Simulation summary

DFT-r2SCAN gives Ca2Pd6Ge (P-3m1) an optical dielectric constant (real part, 633 nm) of -1.0 and an imaginary part of the dielectric function at 633 nm of 18.
DFT-r2SCAN gives La6Ni6P17 (No. 217) an optical dielectric constant (real part, 633 nm) of 19 and an imaginary part of the dielectric function at 633 nm of 14.
DFT-r2SCAN gives Ca3Pd4Sb2 (No. 12) an optical dielectric constant (real part, 633 nm) of -3.4 and an imaginary part of the dielectric function at 633 nm of 14.
DFT-r2SCAN gives Pt2RhSn (No. 123) an optical dielectric constant (real part, 633 nm) of -3.3 and an imaginary part of the dielectric function at 633 nm of 38.
DFT-r2SCAN gives Cu2Au4Al (I4/mmm) an optical dielectric constant (real part, 633 nm) of -11 and an imaginary part of the dielectric function at 633 nm of 9.8.
DFT-r2SCAN predicts that CaNiGe3 (No. 65) has an optical dielectric constant (real part, 633 nm) of 3.0 and an imaginary part of the dielectric function at 633 nm of 14.
DFT-r2SCAN predicts that Y2AgAl (No. 225) has an optical dielectric constant (real part, 633 nm) of -1.6 and an imaginary part of the dielectric function at 633 nm of 15.
DFT-r2SCAN predicts that dicobalt arsenide (No. 189) has an optical dielectric constant (real part, 633 nm) of 5.1 and an imaginary part of the dielectric function at 633 nm of 24.
DFT-r2SCAN gives BiZrS2 (No. 15) an optical dielectric constant (real part, 633 nm) of -0.85 and an imaginary part of the dielectric function at 633 nm of 7.1.
DFT-r2SCAN gives Sr2Pt4ZnSb3 (P-4m2) an optical dielectric constant (real part, 633 nm) of -1.3 and an imaginary part of the dielectric function at 633 nm of 12.
DFT-r2SCAN predicts that La2NiRh (No. 11) has an optical dielectric constant (real part, 633 nm) of 0.11 and an imaginary part of the dielectric function at 633 nm of 28.
DFT-r2SCAN predicts that SrMgAl4 (No. 191) has an optical dielectric constant (real part, 633 nm) of -8.6 and an imaginary part of the dielectric function at 633 nm of 25.
DFT-r2SCAN gives VRh6Pt5 (No. 65) an optical dielectric constant (real part, 633 nm) of -31 and an imaginary part of the dielectric function at 633 nm of 35.
DFT-r2SCAN gives BaSr3In4 (No. 123) an optical dielectric constant (real part, 633 nm) of -6.4 and an imaginary part of the dielectric function at 633 nm of 12.
DFT-r2SCAN gives La4Ag (No. 139) an optical dielectric constant (real part, 633 nm) of -6.1 and an imaginary part of the dielectric function at 633 nm of 21.
DFT-r2SCAN gives SrSc4O6 (Cmcm) an optical dielectric constant (real part, 633 nm) of -1.6 and an imaginary part of the dielectric function at 633 nm of 2.7.
DFT-r2SCAN predicts that Sc5CoZn4 (No. 123) has an optical dielectric constant (real part, 633 nm) of 2.8 and an imaginary part of the dielectric function at 633 nm of 15.
DFT-r2SCAN gives V6NiGe (No. 200) an optical dielectric constant (real part, 633 nm) of -11 and an imaginary part of the dielectric function at 633 nm of 33.
DFT-r2SCAN predicts that BaCaAu2Ge2 (P-3m1) has an optical dielectric constant (real part, 633 nm) of 9.8 and an imaginary part of the dielectric function at 633 nm of 13.
DFT-r2SCAN gives ScAu2Si (No. 63) an optical dielectric constant (real part, 633 nm) of 7.0 and an imaginary part of the dielectric function at 633 nm of 24.
DFT-r2SCAN gives Ti2CuGa2 (No. 127) an optical dielectric constant (real part, 633 nm) of 2.5 and an imaginary part of the dielectric function at 633 nm of 24.
DFT-r2SCAN gives Mg3Ni2 (R-3) an optical dielectric constant (real part, 633 nm) of -7.3 and an imaginary part of the dielectric function at 633 nm of 18.
DFT-r2SCAN gives LaMg2Ir2 (No. 139) an optical dielectric constant (real part, 633 nm) of 5.4 and an imaginary part of the dielectric function at 633 nm of 26.
DFT-r2SCAN gives Y3Ni4Ge4 (No. 71) an optical dielectric constant (real part, 633 nm) of 4.5 and an imaginary part of the dielectric function at 633 nm of 17.
r2SCAN+rVV10 gives AgPd2Te6 (No. 12) an optical dielectric constant (real part, 633 nm) of -4.6 and an imaginary part of the dielectric function at 633 nm of 16.
DFT-r2SCAN predicts that Sc2TiNiIr2Al3 (No. 38) has an optical dielectric constant (real part, 633 nm) of 0.18 and an imaginary part of the dielectric function at 633 nm of 21.
DFT-r2SCAN gives VZn (No. 67) an optical dielectric constant (real part, 633 nm) of 5.9 and an imaginary part of the dielectric function at 633 nm of 23.
DFT-r2SCAN gives YPt3As (No. 107) an optical dielectric constant (real part, 633 nm) of -3.4 and an imaginary part of the dielectric function at 633 nm of 16.
DFT-r2SCAN predicts that HoRh2Ge2 (No. 139) has an optical dielectric constant (real part, 633 nm) of -0.61 and an imaginary part of the dielectric function at 633 nm of 16.
DFT-r2SCAN predicts that Y2MgIn (P4/mmm) has an optical dielectric constant (real part, 633 nm) of -2.3 and an imaginary part of the dielectric function at 633 nm of 23.
DFT-r2SCAN predicts that Pt2MnSi (No. 63) has an optical dielectric constant (real part, 633 nm) of 6.7 and an imaginary part of the dielectric function at 633 nm of 19.
DFT-r2SCAN predicts that MnAu3 (No. 123) has an optical dielectric constant (real part, 633 nm) of -7.1 and an imaginary part of the dielectric function at 633 nm of 13.